Computed values

Compound; Symmetry; Functional; Bulk modulus K [GPa]
NbSiC2; #160; SevenNet-l3i5 (machine-learned potential); 190
HfSnSi2O8; #119; GGA-PBEsol; 217